With GGA-PBEsol, we obtain for the point defect Sn_As in ordered Ga0.875Al0.125P0.75As0.25 in Cmm2 (site fraction 1/4) a calculated widest gap in the density of states around E_F of 0.465 eV and a calculated HOMO-LUMO gap of 0.000 eV.

With AM05, we obtain for a neutral As-on-In antisite (next to 1 As and 3 P) in In2GaP2As in Cm (36-atom cell) a calculated widest gap in the density of states around E_F of 0.215 eV and a calculated HOMO-LUMO gap of 0.215 eV.

With WC, we obtain for the point defect Ge_Ga in GaVO4 (gallium vanadium oxide) in Cmcm (site fraction 1/6) a calculated widest gap in the density of states around E_F of 2.773 eV and a calculated HOMO-LUMO gap of 0.040 eV.

With DD-r2SCANH+SOC, we obtain for the point defect Ge_Hg in Cu2HgSiS4 in Pmn2_1 (site fraction 1/4) a calculated widest gap in the density of states around E_F of 1.790 eV and a calculated HOMO-LUMO gap of 1.790 eV.